Calculations on orthorhombic InFeNP (Pmm2) (ε_biax = +3% in the (001) plane) with GGA-PBEsol yield a longest distance from Fe to its first shell of neighbours of 1.875 Å and a strain normal to the (001) plane of -3.477 %.

With r²SCAN, we obtain for orthorhombic FeCoPt2 (Cmmm) a longest distance from Fe to its first shell of neighbours of 2.709 Å.

Calculations on orthorhombic Fe3Co5 (Amm2) with GGA-PBEsol yield a longest distance from Fe to its first shell of neighbours of 2.517 Å.

With GGA-PBEsol, we obtain for orthorhombic Fe4Co3Ni (Cmmm) a longest distance from Fe to its first shell of neighbours of 2.848 Å.

Calculations on monoclinic Mn3Fe3Ga2 (C2/m) (ε_biax = +2.4% in the (010) plane) with GGA-PBEsol yield a longest distance from Fe to its first shell of neighbours of 2.623 Å and a strain normal to the (010) plane of -4.030 %.

With GGA-PBEsol, we obtain for FePt2Ni (Pmmm) (+1.2% uniaxial strain along [001]) a longest distance from Fe to its first shell of neighbours of 2.725 Å and a mean transverse strain of -0.367 %.

With GGA-PBEsol, we obtain for triclinic SrFe2P4O14 (P-1) (ε_biax = -1.5% in the (001) plane) (remark: not the ground state) a longest distance from Fe to its first shell of neighbours of 2.106 Å and a strain normal to the (001) plane of 1.355 %.

With GGA-PBEsol, we obtain for CoFe (Cmmm) (+2.25% uniaxial strain along [001]) a longest distance from Fe to its first shell of neighbours of 2.446 Å and a mean transverse strain of -0.640 %.